DFT results

formula, symmetry, case, method, remark, net spin within the atom's Voronoi cell [electrons]
monoclinic HfO2, P21/c, "Ca on Hf's site next to S on O's site, charge +1, spin 1/2, on the O site with 3 Hf at a mean 2.08 Å, about C1 symmetry, nucleus: Hf with 6 O at 2.02 to 2.20 Å and 1 S at 2.50 Å, 2.5 Å from the atom with the most spin", PBEsol on HSE06 geometries, this charge is never the stable one, 0.004
4H-silicon carbide, #186, "Cl_C–N_i, 4H polytype, charge -1, spin 1/2, on the hexagonal site of C, about Cs symmetry, nucleus: Si with 3 C at 1.90 Å, 1 Cl at 1.94 Å and 3 Si at 2.51 Å, with the most spin", r2SCAN on HSE06 geometries, -, 0.277